Computed values

Compound & Case & Method & Remark & Arrhenius desorption energy E$_{des}$ of the gaseous product, T = 250 °C [eV] & log10(k$_{des}$/s⁻¹) of the gaseous product at 250 °C \\
\hline
amorphous SiO2 with 4.1 OH per nm² & reaction O-H* + GeCl4 → O-GeCl3* + HCl, 1.45 nm² cell, gas at 10 Pa & transition-state theory on rev-vdW-DF2//r2SCAN+rVV10 & not checked against measurements; one patch of a glass that a learned potential made; the slab has a lower form & 0.24 & 12.9 \\